| Crystal | Symmetry | Functional | Formation energy [eV/atom] | measured |
|---|---|---|---|---|
| beta-digallium triselenide | No. 9 | GGA-PBE | -0.59 | Ga2Se3 (phase not stated): formation enthalpy = -406 kJ/mol |
| orthorhombic Fe4O5 | No. 63 | rVV10 | -1.25 | - |
| L12 FeNi3 | - | OFR2 | -0.09 | - |
| hexagonal BaSn5 | No. 191 | LAK | -0.12 | - |
| orthorhombic Ba3ThSe7 | No. 44 | B3LYP | -1.90 | - |
| rock-salt thulium monoarsenide | - | RPBE | -1.45 | formation enthalpy = -72.8 kcal/mol (NaCl structure) |
| K3Cr2P3S12 | P21/c | GGA-PBEsol | -0.72 | - |
| gamma′-trinickel aluminide | - | AM05 | -0.44 | formation enthalpy = -153.1 kJ/mol, or -0.3967 eV/atom (cubic, 298 K) |